Simulation summary

## VNbC(0 1 0) (No. 12), d_slab = 6.0 Å
DFT (PBEsol) results
surface energy σ: 3.3 J m⁻²

## RuLaCa2Sr (No. 123)
DFT (r2SCAN) results
lattice constant a: 5.895 angstrom
cell length c: 5.214 angstrom

## RuPu(1 1 0) (No. 221), d_slab = 9.4 Å
DFT (PBEsol) results
remark: doubtful
total magnetic moment per atom: 2.2 Bohr magnetons per atom

## TaSi2 (P3112), Ti substituting for Si, 1 in 18
hybrid DFT (HSE06) results
ΔE_sub: 0.9 eV

## MnFrSb (No. 129)
DFT (r2SCAN) results
maximum atom-resolved spin moment: 4.418 Bohr magnetons

## RuIr3Co, (001) film, about 10 Å thick (on the ordered crystal's own axes), with Rh for the outermost Ir
DFT (PBEsol) results
mean NN distance: 2.565 angstrom
thickness between the outermost atoms: 8.109 angstrom
first-neighbor distance from a substitutional site to the film's host atoms: 2.598 angstrom

## AlGa3P2Sb2 (No. 5), Ge replacing P, substituted fraction x = 1/8
DFT (PBEsol) results
ΔE_sub: 1.2 eV

## Al2CaO4 (No. 11), Fe replacing Al (site 1 of 2), substituted fraction x = 1/8
DFT-LDA results
remark: doubtful
computed maximum gap around the Fermi energy: 1.493 eV